crystal & symmetry & system & method & remark & E$_{surf}$ [J/m^2] \\
\hline
AuIn8 & I4/mmm & (100) surface, 9.8 Å film & DFT-r2SCAN & - & 0.34 \\
(010) monoclinic Pd$_5$Te surface & #12 & film thickness 11.9 Å & DFT-PBEsol & - & 1.67 \\
Y8FeGa2 & C2/m & (110) surface, 9.5 Å film & r2SCAN+rVV10 & - & 1.16 \\
PtCu6 & R-3 & (11-20) surface, 10.2 Å film & HSEsol & doubtful: it includes the strain energy of another functional's geometry & 1.75 \\
(100) tetragonal PdZr$_2$Ge$_2$ surface & #127 & film thickness 6.6 Å & DFT-r2SCAN & - & 1.81 \\
Sc5Ag4Al & P4/mmm & (110) surface, 9.6 Å film & r2SCAN+D3(BJ) & - & 1.56 \\
Pt4Si & P4/nmm & (100) surface, 7.9 Å film & DFT-HSE06 & doubtful: it includes the strain energy of another functional's geometry & 1.80 \\
Nb2C & Pnma & (010) surface, 6.1 Å film & DFT-HSE06 & doubtful: it includes the strain energy of another functional's geometry & 3.41 \\
LaRhNiSnAs & P4/nmm & (101) surface, 11.9 Å film & DFT-PBEsol & - & 1.10 \\
(11-20) trigonal Cu$_2$ThP$_2$ surface & #164 & film thickness 5.9 Å & DFT-PBEsol & - & 1.29 \\
BaMnIrAs2 & I-4m2 & (100) surface, 7.9 Å film & DFT-r2SCAN & not the ground state & 0.73 \\
PtCuAl4 & C2/m & (100) surface, 20.2 Å film & HSEsol & doubtful: it includes the strain energy of another functional's geometry & 1.41 \\
Sr5CaZn4 & P4/mmm & (110) surface, 10.9 Å film & DFT-r2SCAN & - & 0.56 \\
CeO & Fm-3m & (001) surface, 9.8 Å film & DFT-r2SCAN & - & 1.19 \\
(101) tetragonal ordered Mg$_{0.2}$Zn$_{0.8}$Zr surface & #123 & film thickness 6.5 Å & r2SCAN+SOC & doubtful: it includes the strain energy of another functional's geometry & 1.78 \\
(101) tetragonal In$_4$Ir$_5$Fe surface & #123 & film thickness 11.9 Å & MACE-MPA-0 (machine-learned potential) & - & 1.66 \\